Within r²SCAN+rVV10 with HSE06 band edges, YOBr on BiOI (remark: this method failed a lab check: barrier for holes) is found to have a hole barrier from the lower sheet into the upper of 1.17 eV.
Pm-3m SrTiO3(100) on F-43m ScNiSb(100) was studied in r²SCAN+rVV10, where its work of separation equals 1.65 J/m², its shortest distance across equals 1.83 Å and its interface dipole equals 0.0242 eV.
C4 Nb3 Zr1 (Pm-3m) was studied in r2SCAN meta-GGA, where its formation energy equals -0.72 eV per atom.
SrGa2Te4(010) grown on Ba2NF(01-12), lattice match 2 was studied in r²SCAN+rVV10, where its work of separation equals 0.909 J/m², its shortest distance across equals 2.38 Å and its interface dipole equals 1.55 eV.
Ba3In2O6(001) on tetragonal barium titanate (110) was studied in r²SCAN+rVV10 with HSE06 band edges, where its valence offset (film less substrate) equals 1.11 eV and its conduction offset (film less substrate) equals -0.0539 eV.
Within r²SCAN+rVV10, silver(100) grown on potassium bromide (100) (remark: this method failed a lab check: work of separation) is found to have a work of separation of 0.382 J/m².
AlInAs2(112) [zincblende (110)] grown on BaAgSb(11-20) was studied in r²SCAN+rVV10, where its work of separation equals 0.740 J/m², its shortest distance across equals 2.59 Å and its interface dipole equals 1.14 eV.
cesium chloride (110) on beryllium sulfide (100), lattice match 2 was studied in r²SCAN+rVV10 with HSE06 band edges, where its valence offset (film less substrate) equals -1.01 eV and its conduction offset (film less substrate) equals 1.50 eV.
Within r²SCAN+rVV10, P42/mnm Bi2MgO6(110) on F-43m GaP(110) is found to have a work of separation of 2.22 J/m², a shortest distance across of 1.60 Å and an interface dipole of 1.71 eV.
gold(111) on top of bismuth tantalate (010) was studied in r²SCAN+rVV10 with HSE06 band edges (remark: this method failed a lab check: a barrier's change between two metals on one substrate), where its electron barrier equals 2.63 eV and its hole barrier equals 1.58 eV.
Within r²SCAN+rVV10 with HSE06 band edges, R-3m Sb2Te3(0001) on Fm-3m Cs2PbCl6(111) is found to have a valence offset (film less substrate) of 2.27 eV and a conduction offset (film less substrate) of 0.0588 eV.
P-3m1 Ni2In3(01-11) on P6/mmm TiB2(10-12) was studied in r²SCAN+rVV10, where its work of separation equals 2.97 J/m², its shortest distance across equals 2.07 Å and its contact potential equals 0.856 eV.
Within r2SCAN meta-GGA, VGe (P213) is found to have a formation energy of -0.26 eV per atom.
Within r²SCAN+rVV10, BaO-terminated barium zirconate (001) covered by copper(111) (remark: this method failed a lab check: a work of adhesion's change between two substrates) is found to have a work of separation of 0.840 J/m², a work of adhesion (at most twice the metal's surface energy) of 0.842 J/m² and a contact angle of 123 degrees.
Within r²SCAN+rVV10 with HSE06 band edges, the 2D heterostructure yttrium oxyiodide/hafnium trisulfide is found to have an electron barrier from the lower sheet into the upper of 2.22 eV.
Fddd SrN6(011) on Pnma SrZrO3(001) was studied in r²SCAN+rVV10 with HSE06 band edges, where its valence offset (film less substrate) equals 0.366 eV and its conduction offset (film less substrate) equals -0.0238 eV.